First-principles data

Calculations on a Zn atom (bonded to 4 O; 3.76 Å from the defect) at an O vacancy holding one H (charge +1; as H on metal; the missing O was bonded to 2 Ga and 1 Zn; nearest metals Ga at 1.9 Å, Zn at 2.0 Å, Ga at 2.5 Å, Ga at 2.5 Å and Zn at 3.5 Å) in gallium zinc oxide (amorphous, 2 Ga per 1 Zn) with r2SCAN meta-GGA (remark: not checked against measurements; a learned potential made the glass; includes a lasting rearrangement of the glass; without the cell's charged background, about 0.2 eV higher per unit of positive charge; with the core hole its sign may differ) yield a ΔEB(Zn 1s, initial state) with respect to the pristine-film Zn average of -0.17 eV and an initial-state zinc 1s core-electron binding energy minus that of the same atom without the defect of -0.01 eV.

With r2SCAN meta-GGA, we obtain for a Zn atom (bonded to 3 O and 1 H; to 4 O without the defect; 1.88 Å from the defect) at an O vacancy holding one H (charge +1; as H on metal; the missing O was bonded to 1 In and 2 Zn; nearest metals Zn at 1.9 Å, Zn at 2.0 Å, In at 2.1 Å, In at 3.3 Å and Ga at 3.4 Å) in amorphous In-Ga-Zn oxide (In:Ga:Zn = 3:1:2) (remark: not checked against measurements; a learned potential made the glass; without the cell's charged background, about 0.2 eV higher per unit of positive charge; with the core hole its sign may differ) a ΔEB(Zn 1s, initial state) with respect to the pristine-film Zn average of 1.08 eV and an initial-state zinc 1s core-electron binding energy minus that of the same atom without the defect of 1.06 eV.

Calculations on a Zn atom (neighbours O at 1.93, 2.18 and 2.36 Å; H at 1.53 Å; nearest metal Zn at 2.83 Å; 1.53 Å from the defect) at an O vacancy holding two H (charge 0; as two H on metals; the missing O was bonded to 1 Ga and 3 Zn; nearest metals Ga at 1.8 Å, Zn at 2.1 Å, Zn at 2.2 Å, Zn at 3.1 Å and Zn at 3.2 Å) in gallium zinc oxide (amorphous, 1 Ga per 2 Zn) with r2SCAN meta-GGA (remark: not checked against measurements; a learned potential made the glass; includes a lasting rearrangement of the glass; with the core hole its sign may differ) yield a ΔEB(Zn 1s, initial state) with respect to the pristine-film Zn average of 1.10 eV and an initial-state zinc 1s core-electron binding energy minus that of the same atom without the defect of 0.82 eV.

With r2SCAN meta-GGA, we obtain for a Zn atom (bonded to 4 O; 2.07 Å from the defect) at an O vacancy (charge +2; the missing O was bonded to 4 Zn; nearest metals Zn at 2.0 Å, Zn at 2.1 Å, Zn at 2.1 Å, Zn at 2.3 Å and Ga at 3.3 Å) in amorphous InGaZnO_x (In/Ga/Zn molar ratio 5/1/6) (remark: not checked against measurements; a learned potential made the glass; without the cell's charged background, about 0.2 eV higher per unit of positive charge; with the core hole its sign may differ) a ΔEB(Zn 1s, initial state) with respect to the pristine-film Zn average of 0.69 eV and an initial-state zinc 1s core-electron binding energy minus that of the same atom without the defect of 0.27 eV.

With r2SCAN meta-GGA, we obtain for a Zn atom (bonded to 4 O; 3.57 Å from the defect) at an O vacancy (charge +2; the missing O was bonded to 2 Ga and 2 Zn; nearest metals Ga at 1.9 Å, Zn at 2.2 Å, Zn at 2.3 Å, Ga at 3.3 Å and Zn at 3.6 Å) in gallium zinc oxide (amorphous, 1 Ga per 1 Zn) (remark: not checked against measurements; a learned potential made the glass; includes a lasting rearrangement of the glass; without the cell's charged background, about 0.2 eV higher per unit of positive charge; with the core hole its sign may differ) a ΔEB(Zn 1s, initial state) with respect to the pristine-film Zn average of -0.26 eV and an initial-state zinc 1s core-electron binding energy minus that of the same atom without the defect of 0.07 eV.

Calculations on a Zn atom (bonded to 4 O; 3.88 Å from the defect) at an O vacancy holding one H (charge -1; as H on metal; the missing O was bonded to 1 In and 3 Zn; nearest metals Zn at 1.5 Å, Zn at 1.9 Å, In at 2.2 Å, Zn at 2.7 Å and Zn at 2.9 Å) in indium zinc oxide (amorphous, 1 In per 3 Zn) with r2SCAN meta-GGA (remark: not checked against measurements; a learned potential made the glass; it may ionize in a larger cell; metals trap two of the electrons, and in HSE06 such forms are almost never as stable as charge +1; without the cell's charged background, about 0.2 eV higher per unit of positive charge; with the core hole its sign may differ) yield a ΔEB(Zn 1s, initial state) with respect to the pristine-film Zn average of -0.26 eV and an initial-state zinc 1s core-electron binding energy minus that of the same atom without the defect of 0.04 eV.

With r2SCAN meta-GGA, we obtain for a Zn atom (bonded to 3 O and 1 H; to 4 O without the defect; 1.71 Å from the defect) (the higher in shift of 2 such) at an O vacancy holding two H (charge 0; as two H on metals; the missing O was bonded to 1 Ga and 3 Zn; nearest metals Ga at 1.8 Å, Zn at 2.0 Å, Zn at 2.7 Å, Zn at 2.8 Å and Zn at 3.1 Å) in gallium zinc oxide (amorphous, 1 Ga per 5 Zn) (remark: not checked against measurements; a learned potential made the glass; with the core hole its sign may differ) a ΔEB(Zn 1s, initial state) with respect to the pristine-film Zn average of 0.62 eV and an initial-state zinc 1s core-electron binding energy minus that of the same atom without the defect of 0.74 eV.

With r2SCAN meta-GGA, we obtain for a Zn atom (bonded to 4 O; 2.30 Å from the defect) at an O vacancy with one H 4.1 Å away (charge -1; as H on metal; the missing O was bonded to 2 Ga and 1 Zn; the metals nearest to the vacant site are In at 2.0 Å, In at 2.1 Å, In at 2.4 Å, Ga at 2.8 Å and Ga at 3.5 Å) in amorphous InGaZnO4 (remark: not checked against measurements; a learned potential made the glass; it may ionize in a larger cell; metals trap two of the electrons, and in HSE06 such forms are almost never as stable as charge +1; without the cell's charged background, about 0.2 eV higher per unit of positive charge; with the core hole its sign may differ) a ΔEB(Zn 1s, initial state) with respect to the pristine-film Zn average of 0.21 eV and an initial-state zinc 1s core-electron binding energy minus that of the same atom without the defect of -0.30 eV.

With r2SCAN meta-GGA, we obtain for a Zn atom (bonded to 3 O and 1 H; to 4 O without the defect; 1.78 Å from the defect) at an O vacancy with one H 2.2 Å away (charge -1; as H on metal; the missing O was bonded to 2 In and 1 Zn; the metals nearest to the vacant site are In at 1.6 Å, In at 1.8 Å, Zn at 2.3 Å, In at 3.2 Å and In at 3.3 Å) in indium zinc oxide (amorphous, 1 In per 1 Zn) (remark: not checked against measurements; a learned potential made the glass; the structure isn't a minimum in HSE06; it may ionize in a larger cell; metals trap two of the electrons, and in HSE06 such forms are almost never as stable as charge +1; without the cell's charged background, about 0.2 eV higher per unit of positive charge; with the core hole its sign may differ) a ΔEB(Zn 1s, initial state) with respect to the pristine-film Zn average of 0.01 eV and an initial-state zinc 1s core-electron binding energy minus that of the same atom without the defect of 0.15 eV.

Calculations on a Zn atom (bonded to 4 O; 2.76 Å from the defect) at an O vacancy (charge +2; the missing O was bonded to 1 Ga and 3 Zn; nearest metals Zn at 2.0 Å, Zn at 2.5 Å, Zn at 2.8 Å, Zn at 2.8 Å and Ga at 3.0 Å) in amorphous In-Ga-Zn oxide (In:Ga:Zn = 1:3:6) with r2SCAN meta-GGA (remark: not checked against measurements; a learned potential made the glass; includes a lasting rearrangement of the glass; without the cell's charged background, about 0.2 eV higher per unit of positive charge; with the core hole its sign may differ) yield a ΔEB(Zn 1s, initial state) with respect to the pristine-film Zn average of 0.71 eV and an initial-state zinc 1s core-electron binding energy minus that of the same atom without the defect of 0.33 eV.

Calculations on a Zn atom (bonded to 4 O; 3.21 Å from the defect) at an O vacancy (charge +2; the missing O was bonded to 4 Zn; nearest metals Zn at 2.1 Å, Zn at 2.4 Å, Zn at 2.5 Å, Zn at 3.1 Å and Zn at 3.2 Å) in indium zinc oxide (amorphous, 1 In per 5 Zn) with r2SCAN meta-GGA (remark: not checked against measurements; a learned potential made the glass; includes a lasting rearrangement of the glass; without the cell's charged background, about 0.2 eV higher per unit of positive charge; with the core hole its sign may differ) yield a ΔEB(Zn 1s, initial state) with respect to the pristine-film Zn average of 0.01 eV and an initial-state zinc 1s core-electron binding energy minus that of the same atom without the defect of -0.23 eV.

Calculations on a Zn atom (bonded to 4 O; to 5 O without the defect; 3.47 Å from the defect) at interstitial H (charge -1; as a hydroxyl; nearest metals Zn at 2.2 Å, Zn at 2.2 Å, Zn at 2.6 Å, In at 2.7 Å and In at 2.9 Å) in indium zinc oxide (amorphous, 1 In per 2 Zn) with r2SCAN meta-GGA (remark: not checked against measurements; a learned potential made the glass; it may ionize in a larger cell; metals trap two of the electrons, and in HSE06 such forms are almost never as stable as charge +1; without the cell's charged background, about 0.2 eV higher per unit of positive charge; with the core hole its sign may differ) yield a ΔEB(Zn 1s, initial state) with respect to the pristine-film Zn average of -0.17 eV and an initial-state zinc 1s core-electron binding energy minus that of the same atom without the defect of -0.25 eV.